DFT results

[DFT-PBEsol] Cs2PdTe2 [Immm], (100) surface, 6.1 Å film: electron work function = 2.9 eV
[DFT-HSE06] Mg5PtRh4 [P4/mmm, tetragonal]: calculated band-gap energy = 0.0 eV
[DFT-r2SCAN] α-AgGaO2 [R-3m], Ge substituting for Ag, 1 in 7: length of lattice vector a = 2.975 angstrom, c-axis length = 18.72 angstrom, average of the 2 shortest interatomic distances from the doping site = 2.119 angstrom, relative change in volume per atom = -0.060 %
[vdW-DF-cx] SbSiTi(100) slab [P4/nmm, tetragonal], 9.0 Å thick (remark: doubtful: the k-mesh, or the interpolation on it, may be too coarse): DOS within ~0.2 eV of EF = 0.727 states/eV per atom
[r2SCAN+D4] As3B8P5 [Cm, monoclinic]: orientationally averaged effective hole mass (harmonic average) = 0.322 m_e
[DFT-r2SCAN] Hf3Rh2CuGaAl2 [Cm] (remark: doubtful: the average over energy may be far from the value at the Fermi level itself, and can even change the other way): DOS within ~0.4 eV of EF = 0.333 states/eV per atom
[DFT-PBEsol] HfSi2C3 [Imm2]: bulk modulus B0 = 190 GPa
[DFT (LDA)] Bi4Sb2Se4Te5 [Cm, monoclinic], 2D sheet, 2 monolayers (remark: doubtful): EA = 4.8 eV
[DFT-HSE06] GaNi2Ti2 [P4/mbm, tetragonal] (remark: doubtful: it includes the strain energy of another functional's geometry): formation enthalpy = -0.5 eV/atom
[vdW-DF] NiO4W(010) slab [P2/c, monoclinic], 16.9 Å thick (remark: not the ground state): ionization potential = 7.5 eV
[DFT-r2SCAN] Au3In2Sb(010) slab [Cmcm, orthorhombic], 11.1 Å thick (remark: doubtful): DOS within ~0.2 eV of EF = 0.451 states/eV per atom
[WC] mullite-type Al4Bi2O9, Ru_Bi, site fraction 1/4: total magnetic moment per cell = 1 μ_B, largest on-site spin moment = 0.727 μ_B